Computed values

With PET-MAD-S 1.6 (machine-learned potential), we obtain for trigonal strontium lead selenide Sr5PbSe6 (#162) (on the lattice of Sr5PbTe6) a bulk modulus of 17 GPa.

With MACE-MPA-0 (machine-learned potential), we obtain for monoclinic hafnium zirconium vanadium nitride Hf4ZrVN4 (#8) a bulk modulus of 193 GPa.

With PET-OMat-S (machine-learned potential), we obtain for Co3Ni2Cu (P3m1) a bulk modulus of 179 GPa.

Calculations on hexagonal intermetallic ZrMn6GaPb5 (#187) with DFT (PBEsol) (remark: not the ground state) yield a bulk modulus of 109 GPa.

With DFT (PBEsol), we obtain for orthorhombic PbSiOSe2 (#19) a bulk modulus of 34 GPa.

With MACE-MPA-0 (machine-learned potential), we obtain for Fe9Al2Ge (P-3m1) a bulk modulus of 168 GPa.

With PET-OMAD-S (machine-learned potential), we obtain for triclinic Cu2HgSiSeTe3 (#1) a bulk modulus of 47 GPa.

Calculations on tetragonal intermetallic Lu3PdNi2 (#123) with MACE-MPA-0 (machine-learned potential) yield a bulk modulus of 94 GPa.